First-principles data

Pt2P [Cmc21]
functional: DFT (r2SCAN)
mean interband ε2 from 800 to 2500 nm: 34

PtCu2Au [P4/mmm]
functional: DFT (r2SCAN)
mean interband ε2 from 800 to 2500 nm: 24

WTiB [Fmmm]
functional: DFT (r2SCAN)
mean interband ε2 from 800 to 2500 nm: 30

Rh3Hf5 [P4/mmm]
functional: DFT (r2SCAN)
mean interband ε2 from 800 to 2500 nm: 36

Sc2CoRh [P4/mmm]
functional: DFT (r2SCAN)
mean interband ε2 from 800 to 2500 nm: 37

NbFeAl2 [P4/mmm]
functional: DFT (r2SCAN)
mean interband ε2 from 800 to 2500 nm: 32

VW2Al [P42/mmc]
functional: DFT (r2SCAN)
mean interband ε2 from 800 to 2500 nm: 51

Sr2Ag3ZnSn4 [P-4m2]
functional: DFT (r2SCAN)
mean interband ε2 from 800 to 2500 nm: 24